First-principles data

We ran GGA-PBEsol on Fe on the In site in indium gallium zinc oxide (#160) (ordered model, q = +2, spin moment 3 μ_B) (remark: its small supercell probably lowers the symmetry) and found that its Fe–O interatomic distance (2 closest O neighbours) is 1.90 Å, its force constant k of the Fe–O stretch (2 nearest O atoms) is 4.1 eV/Å², its Fe–O distance (3rd nearest O atom) is 1.91 Å, its Fe–O bond-stretching force constant k (3rd closest O atom) is 3.4 eV/Å², its Fe–O distance (4th to 5th nearest O atoms) is 1.93 Å and its bond-stretching force constant k between Fe and its 4th through 5th closest O atoms is 2.5 eV/Å².
We ran DFT-LDA on cubic zinc-blende Al0.83Sc0.17N with 2.08% of the cations substituted by La (relaxed lattice parameters and positions (zero stress), one Al39Sc8LaN48 SQS, no configurational averaging) (remark: not checked against measurements) and found that its a is 4.442 Å.